Computed values

nonpolar o-phase (Pbcn) ZrO2 (110) film with 4 layers of metal ions and vacuum on both sides, indexed on a 5.0 × 5.6 × 5.2 Å cell, with 2 H2O taken up on each face per 39 Å² cell; r2SCAN+rVV10 (remark: this method missed its lab check; the Pbcn crystal isn't quite a minimum; it may have no barrier to the lower form; only metastable); surface energy (mean of both faces, relative to the crystal and free H2O at 0 K) 0.05 J/m²; energy change from the bare film (per H2O taken up, negative if favorable) -1.961 eV
free-standing α-PbO2-type (Pbcn) TiO2(100) slab with 8 cation layers, indexed on a 4.5 × 5.5 × 4.9 Å cell, bare; r2SCAN on r2SCAN+rVV10 geometries (remark: not checked against measurements); surface energy (mean of both faces) 1.48 J/m²; magnitude of the difference between its faces' vacuum levels 0.01 eV
free-standing (110) slab of polar orthorhombic (Pca21) HfO2 with 8 cation layers, polar axis c, with 3 × (O added as a peroxide) on each face per 36 Å² cell; r2SCAN+rVV10 (remark: not checked against measurements); surface energy (mean of both faces, relative to the crystal and free O2 at 0 K) 2.55 J/m²; energy relative to the bulk monoclinic (P21/c) phase and free O2 at 0 K 770.2 meV per cation; energy of the crystal that it was cut from relative to the bulk monoclinic (P21/c) phase 44.8 meV per cation; energy change from the bare film (per O added as a peroxide, taking up O2, negative if favorable) 0.361 eV; magnitude of the difference between its faces' vacuum levels 0.45 eV; change in ionisation energy from the bare film (from the bulk band edge, mean of both faces) 2.24 eV
freestanding Hf0.5Zr0.5O2 membrane with (001) faces and 6 cation layers, derived from the tetragonal P42/nmc polymorph, indexed on a 3.6 × 3.6 × 5.2 Å cell, Hf and Zr in alternate planes, at -3% biaxial strain, bare; PBEsol on r2SCAN+rVV10 geometries (remark: not checked against measurements); surface energy (mean of both faces, relative to the equally strained crystal) 1.31 J/m²; energy relative to the bulk monoclinic (P21/c) phase without strain 538.9 meV per cation; energy of the equally strained crystal that it was cut from relative to the bulk monoclinic (P21/c) phase without strain 211.3 meV per cation; magnitude of the difference between its faces' vacuum levels 0.00 eV
a free-standing (010) film of 10 cation layers cut from β (C2/m) Ga2O3, indexed on a 12.2 × 3.0 × 5.8 Å cell, with 10 H2O taken up on each face per 69 Å² cell; r2SCAN on r2SCAN+rVV10 geometries (remark: the same calculation in r2SCAN+rVV10 missed its lab check); surface energy (mean of both faces, relative to the crystal and free H2O at 0 K) -0.98 J/m²; energy change from the bare film (per H2O taken up, negative if favorable) -1.081 eV
a free-standing (001) film of 3 cation layers cut from θ (C2/m) Al2O3, indexed on a 11.8 × 2.9 × 5.6 Å cell, bare; r2SCAN+rVV10 (remark: not checked against measurements); surface energy (mean of both faces) 2.27 J/m²; energy relative to the bulk α (corundum, R-3c) phase 885.6 meV per cation; energy of the crystal that it was cut from relative to the bulk α (corundum, R-3c) phase 76.9 meV per cation; magnitude of the difference between its faces' vacuum levels 0.64 eV